According to DFT (PBEsol), BaNi2SnSb (P4/nmm) has an atomic volume of 21.1 Å³/atom.

At the mBEEF level, Ba2Mg2ScBi4 (C2/m) (remark: doubtful: it includes the strain energy of another functional's geometry) shows a formation enthalpy of -0.75 eV/atom.